Calculated properties

Ge3S2Se2Te2 (P3m1) / HSE06+D3(BJ) (remark: doubtful: it includes the strain energy of another functional's geometry) / E_f: -0.10 eV atom⁻¹
Ge2Si5Sn3 (Imm2) / N12 / calculated E_gap: 0.00 eV